Simulation summary

Compound & Symmetry & System & Theory & Result \\
\hline
In₂BP₃ & #119 & -3% uniaxial strain parallel to [001] & TPSS & strain energy per atom 6.056 meV/atom; uniaxial stress σ (positive in tension) -2.922 GPa \\
intermetallic ScPtPdIn & #216 & - & optB88-vdW & volume per atom 17.8 Å^3/atom \\